At the r2SCAN on HSE06 geometries level, a Pt dopant on a Zn site (Pt_Zn) in ZnO (charge -1, spin 1/2, about Cs symmetry, nucleus: O with 4 Zn at 1.94 to 1.99 Å, 3.18 Å from the atom with the most spin) shows a quadrupolar coupling constant χ of oxygen-17 of 0.68 MHz and a Voronoi atomic spin population ρ of 0.011 electrons.
At the DD-PBE0 on HSE06 geometries level, the C–C complex (C_O–C_O) in corundum (Al₂O₃) (charge -1, spin 1/2, about C1 symmetry, nucleus: O with 4 Al at 1.83 to 2.10 Å, 3.56 Å from the atom with the most spin) (remark: the sign means little, as η is near 1) shows a quadrupolar coupling constant χ of oxygen-17 of -1.96 MHz.
At the r2SCAN on HSE06 geometries level, a Pd dopant on a Zr site (Pd_Zr) in monoclinic ZrO₂ (charge +1, spin 1/2, about C1 symmetry, nucleus: O with 1 Pd at 1.97 Å and 3 Zr at 2.18 to 2.32 Å, 3.97 Å from the atom with the most spin) (remark: a lower, rearranged state exists) shows a quadrupolar coupling constant χ of oxygen-17 of -6.76 MHz and a Voronoi atomic spin population ρ of 0.002 electrons.
At the r2SCAN on HSE06 geometries level, the Ti–H complex (Ti_Hf–Hᵢ) in HfO₂ [#29] (charge -3, spin 1, about C1 symmetry, nucleus: O with 3 Hf at 2.04 to 2.32 Å, 1 H at 2.15 Å and 1 Ti at 2.25 Å, 2.25 Å from the atom with the most spin) (remark: the electron may be partly the host's own) shows a quadrupolar coupling constant χ of oxygen-17 of 0.53 MHz and a Voronoi atomic spin population ρ of 0.028 electrons.
At the r2SCAN on HSE06 geometries level, the La–Ta complex (La_Hf–Ta_Hf) in HfZrO₄ [#7] (polar orthorhombic phase, Hf and Zr in alternate (001) planes, charge +1, spin 1/2, about C1 symmetry, nucleus: O with 2 Hf at 2.03 to 2.15 Å and 1 Zr at 2.16 Å, 4.55 Å from the atom with the most spin) (remark: a lower, rearranged state exists) shows a quadrupolar coupling constant χ of oxygen-17 of 1.24 MHz and a Voronoi atomic spin population ρ of 0.033 electrons.
At the PBEsol on HSE06 geometries level, the Al–N complex (Al_Y–N_O) in cubic Y₂O₃ [#206] (charge 0, spin 1/2, on the Y site with 6 O at a mean 2.28 Å, about C1 symmetry, nucleus: O with 4 Y at 2.22 to 2.31 Å, 4.69 Å from the atom with the most spin) (remark: the sign means little, as η is near 1) shows a quadrupolar coupling constant χ of oxygen-17 of 0.87 MHz.
At the r2SCAN on HSE06 geometries level, the B–Li complex (B_Si–Liᵢ) in α-quartz SiO₂ [#154] (charge +1, spin 1/2, about C1 symmetry, nucleus: O with 1 Si at 1.67 Å and 1 Li at 1.90 Å, with the most spin) shows a quadrupolar coupling constant χ of oxygen-17 of -14.4 MHz and a Voronoi atomic spin population ρ of 0.844 electrons.
At the r2SCAN on HSE06 geometries level, the B–vacancy complex (B_Si–V_O) in zircon-type HfSiO₄ (charge 0, spin 1/2, about Cs symmetry, nucleus: O with 1 Si at 1.63 Å and 2 Hf at 2.10 to 2.26 Å, 2.1 Å from the atom with the most spin) shows a quadrupolar coupling constant χ of oxygen-17 of -2.79 MHz and a Voronoi atomic spin population ρ of 0.013 electrons.
According to r2SCAN on HSE06 geometries, the Al–Nb complex (Al_Sn–Nb_Sn) in cassiterite (SnO₂) (charge +1, spin 1/2, about Cs symmetry, nucleus: O with 1 Al at 2.03 Å and 2 Sn at 2.22 to 2.25 Å, with the most spin) has a quadrupolar coupling constant χ of oxygen-17 of -8.94 MHz and a Voronoi atomic spin population ρ of 0.692 electrons.
According to r2SCAN on HSE06 geometries, a Pt dopant on a Ga site (Pt_Ga) in β-Ga₂O₃ (charge 0, spin 1/2, on the Ga site with 6 O at a mean 2.00 Å, about C1 symmetry, nucleus: O with 2 Ga at 1.84 to 1.95 Å and 1 Pt at 2.02 Å, 2.02 Å from the atom with the most spin) has a quadrupolar coupling constant χ of oxygen-17 of 6.82 MHz and a Voronoi atomic spin population ρ of 0.014 electrons.
At the r2SCAN on HSE06 geometries level, the Li–F complex (Li_Zn–Fᵢ) in InGaZnO₄ [#10] (Ga and Zn ordered in rows, charge +1, spin 3/2, about C1 symmetry, nucleus: O with 1 Ga at 1.89 Å and 2 Zn at 2.00 to 2.02 Å, 5.77 Å from the atom with the most spin) shows a quadrupolar coupling constant χ of oxygen-17 of -6.03 MHz and a Voronoi atomic spin population ρ of 0.448 electrons.
At the hybrid DFT (HSE06) level, the O–O complex (O_N–O_N) in AlN (charge -1, spin 1/2, about C1 symmetry, nucleus: O with 3 Al at 1.79 to 1.85 Å, part of the defect, 3.8 Å from the atom with the most spin) (remark: this charge is never the stable one) shows a quadrupolar coupling constant χ of oxygen-17 of 3.03 MHz, an electric field gradient asymmetry parameter of 0.21, a Voronoi atomic spin population ρ of 0.002 electrons and an integrated s spin density inside the atomic PAW sphere of 0.001 electrons.